formula & symmetry & theory & result \\
\hline
tetragonal Ga$_2$ScCa & #123 & DFT-r2SCAN & elastic stiffness C11 68.0 GPa; elastic stiffness C12 50.7 GPa; elastic stiffness C13 49.8 GPa; elastic stiffness C33 83.0 GPa; elastic stiffness C44 52.5 GPa; elastic stiffness C66 61.0 GPa \\
orthorhombic HgBa$_2$Sb$_2$ & #36 & r2SCAN+rVV10 shifted to the HSE06 gap & RI (long-wavelength limit) 3.58; optical permittivity ε$_{opt}$ 12.8; RI at 589 nm 4.33; birefringence Δn at long wavelengths 0.265; double refraction for 589 nm light 0.319; direct absorption onset at α = 1 μm⁻¹ 0.67 eV \\